formula; symmetry; system; method; remark; result
monoclinic hafnium(IV) oxide; P21/c, No. 14; Ir_i defect, in its lowest form at each charge; HSE06 hybrid DFT; not checked against measurements; "change in formation energy at a hydrostatic volume change of -1.5% (charge +1, Fermi level at the valence band top) 220 meV; change in formation energy at a hydrostatic volume change of +1.5% (charge +1, Fermi level at the valence band top) -222 meV; change in formation energy at -2% biaxial strain in the (001) plane (charge +1, Fermi level at the valence band top) 532 meV; change in formation energy at +2% biaxial strain in the (001) plane (charge +1, Fermi level at the valence band top) -487 meV; change in formation energy at -1% strain under uniaxial stress along [100] (charge +1, Fermi level at the valence band top) 158 meV; change in formation energy at +1% strain under uniaxial stress along [100] (charge +1, Fermi level at the valence band top) -157 meV"
InP (indium monophosphide); -; Ba_In defect, with the pure elements as reservoirs; rev-vdW-DF2 with HSE06 band edges; "not converged with the cell's size; not checked against measurements"; "formation energy with Fermi level in mid gap 0.65 eV; most stable charge with Fermi level in mid gap -1 e"
SiMe3(NMe2) adsorbed on bare TiN(100); -; coverage 0.86 per nm², intact; rev-vdW-DF2; -; shortest bond from adsorbate N to surface Ti 2.56 Å
gaseous RuO; -; name: ruthenium monoxide; ωB97X-D3(BJ); -; "Hirshfeld charge on the Ru atom 0.38 e; Hirshfeld charge on the O atom -0.38 e; Hirshfeld spin population on the Ru atom 3.30; Hirshfeld spin population on the O atom 0.70"
CH3C(C)CHCCH2(ads) → CH3C(C)CH(ads) + CH2C(ads) on Ru(0001); -; -; rev-vdW-DF2; this method missed its lab check; activation barrier from the adsorbed reactant 0.68 eV
a-GaZnO (Ga:Zn = 1:5); -; "Zn atom (bonded to 4 O; 3.51 Å from the defect) at interstitial H (charge -1; as H on metal; nearest metals Zn at 1.7 Å, Zn at 1.8 Å, Zn at 2.6 Å, Zn at 3.3 Å and Zn at 3.3 Å)"; HSE06 on r2SCAN geometries; "such values missed their lab check; a learned potential made the glass; usually not the lowest form at this charge"; quadrupole coupling C_Q of ⁶⁷Zn 7.9 MHz
interstitial H near the interface of Al2SiO5 on GaN(0001); -; 5.1 Å into the GaN from interface 2, the N face, (000-1), of GaN against Al2SiO5, bonded to 1 Ga + 1 N at charge +1, bonded to 3 Ga at charge -1; r2SCAN meta-GGA; "one site in one model; shallow levels aren't counted"; "stable charge with the Fermi level at the VBM of GaN 1 e; stable charge with the Fermi level at the CBM of GaN -1 e"
lone Si atom on a substrate-free monolayer of hexagonal BN with one vacant N site; -; the relaxed defect's two sides differ, and one is called the upper; r2SCAN+rVV10; "only between two bound sites, not for getting free; leaving the opening costs more"; zero-point correction to the barrier to pass through the sheet from where it lands (from above) 0.01 eV
a-SiO2 with an OH site density of 4.1 sites/nm²; -; "reaction [C11H19O2]* + MoCl5 → Cl* + [C11H19O2]MoCl4 at a full inhibitor layer of 2,2,6,6-tetramethyl-3,5-heptanedione (enol) (bound by Hthd + OH* → C11H19O2* + H2O; 1.4 per nm²), 1.45 nm² cell"; r2SCAN+rVV10; "not checked against measurements; from a constrained structure, not a true saddle; one patch of a glass that a learned potential made; the reference layer relaxed to a lower form; the slab has a lower form"; "transition-state energy (relative to the separated reactants) 3.28 eV; activation barrier (from the adsorbed state) 3.94 eV"
amorphous In-Ga-Zn-O (In:Ga:Zn = 4:1:1); -; "O atom (bonded to 2 In and 1 Ga; to 3 In and 1 Ga without the defect; 2.72 Å from the defect) at an O vacancy holding one H (charge +1; as H on metal; the missing O was bonded to 1 In and 2 Ga; nearest metals Ga at 1.8 Å, In at 2.3 Å, Ga at 2.7 Å, In at 3.6 Å and In at 3.6 Å)"; HSE06 on r2SCAN geometries; "such values missed their lab check; a learned potential made the glass; the sign means little, as η is near 1"; quadrupole coupling C_Q of ¹⁷O -3.52 MHz
ordered Ga0.125Al0.875N; Cm, No. 8; Mg_Al defect, an ordered alloy, on the 2a site with 4 N neighbours at a mean 1.90 Å, in the growth that favours it most, with chemical potentials relative to the elements of -0.85 eV for Mg and -2.23 eV for Al; r2SCAN with HSE06 band edges + a polaron self-interaction correction; not checked against measurements; formation energy with Fermi level at valence band top (charge 0) 2.14 eV
FKNb4O5; P4/mmm, No. 123; r2SCAN structure; PBEsol + Boltzmann transport with a constant relaxation time; "the same calculation in r2SCAN missed its lab check on Hall coefficients for a constant mean free path; a component's sign depends on the scattering that is assumed; so anisotropic that a polycrystal's value can lie far from the mean"; "ordinary weak-field Hall coefficient at 295 K (negative if electron-like) (field along a) -6.84 ×10⁻¹⁰ m³/C; ordinary weak-field Hall coefficient at 295 K (negative if electron-like) (field along c) 0.811 ×10⁻¹⁰ m³/C; ordinary weak-field Hall coefficient at 295 K (negative if electron-like) (averaged over directions) -4.29 ×10⁻¹⁰ m³/C"